Calculated properties

GGA-PBEsol run on Ag3CuPd2Sn2 in Pm finished: density of states within about 0.2 eV of the Fermi level = 0.361 states/eV per atom
GGA-PBE run on In2Ga3AlN6 in Pm finished: mean electron effective mass = 0.10 electron masses